Formula	Symmetry	System	Theory	Remark	Formation energy [eV per atom]
monoclinic In₃Ga₃SSe₅	Cm, no. 8	2D sheet, 1 layer	r2SCAN+D3(BJ)	-	-0.62
Sc4Pt2Ag	R-3m	-	BEEF-vdW	doubtful: it includes the strain energy of another functional's geometry	-0.74
tetragonal Mg₂Sc₂Ir₄B	I4/mmm, no. 139	-	HSE06 hybrid DFT	doubtful: it includes the strain energy of another functional's geometry	-0.81
orthorhombic Y₆CoCu₅	Immm, no. 71	-	HSE06 hybrid DFT	doubtful: it includes the strain energy of another functional's geometry	-0.18